1. K2CaMgP2 [P-4m2]: TASK electron band mass 0.32 m_e
2. Y2CuAu [Fm-3m]: rSCAN DOS near E_F (about ±0.2 eV) 0.527 states/eV per atom, average Fermi velocity 4.884 10⁵ m/s